According to r2SCAN, tetragonal TiCo2Al2 [I4mm] has a formation energy per atom of -0.44 eV/atom.

According to mBEEF, rhombohedral Ba3SeO6 [R-3] has a theoretical widest band gap in the vicinity of the Fermi level of 3.240 eV and a theoretical E_LUMO − E_HOMO of 3.240 eV.

According to SevenNet-l3i5 (machine-learned potential), the (100) surface of Y2Ni2Cu3 [C2/m] (8.8 Å film) has a surface formation energy of 0.96 J m⁻².

According to rMS-RPBEl, tetragonal Mg3Ge2 [P43212] (remark: doubtful: it includes the strain energy of another functional's geometry) has a formation energy per atom of -0.14 eV/atom.

According to PET-OMat-S (machine-learned potential), monoclinic Ir4In3Sn3 [P2/m] has a formation energy per atom of -0.17 eV/atom.

At the vdW-DF-cx level, a (10-10) slab of trigonal Mg2Ag3In [P-3m1] (film thickness 8.1 Å) (remark: doubtful) shows an electronic density of states near the Fermi level (within about 0.2 eV) of 0.297 states/eV per atom.

According to HSE06, a thin (001)-oriented layer of Ta3Mo (~11 Å slab cut parallel to the {332} planes of the cubic parent structure) has a work function of 3.95 eV.

At the r2SCAN level, a neutral Mg-on-Sc antisite in MgY2ScC [P4/mmm] (40-atom cell) shows a mean radial shift ⟨Δr⟩ of the defect's first neighbours (negative if inward) of 0.036 Å and a maximum host-atom displacement Δr_max of 0.057 Å.

At the PBEsol+SOC level, a (11-20) slab of rhombohedral CoCu [R-3m] (film thickness 5.0 Å) shows an electronic density of states near the Fermi level (within about 0.2 eV) of 0.819 states/eV per atom, a highest spin magnetic moment among all atomic sites of 1.812 μB and a magnitude of the largest atomic orbital magnetic moment of 0.090 μB.

At the MACE-MPA-0 (machine-learned potential) level, tetragonal Nb2MnSi2 [P4/mbm] (remark: not the ground state) shows a Voigt–Reuss–Hill shear modulus of 86.95 GPa, a Hill Young's modulus EH of 215.7 GPa, an elastic tensor component C11 of 179.9 GPa, an elastic tensor component C12 of 74.34 GPa, an elastic tensor component C13 of 136.5 GPa and an elastic tensor component C33 of 298.1 GPa.

According to rVV10, Hf3VS2Se6 [Cm] has a net magnetic moment μ of 0.09 Bohr magnetons per atom.

At the HSE06+D3(BJ) level, Cl substituting for At (site 1 of 2) in LaFAt2 [R3m] (1 in 14) (remark: doubtful: it includes the strain energy of another functional's geometry) shows a ΔE_sub of -1.06 eV.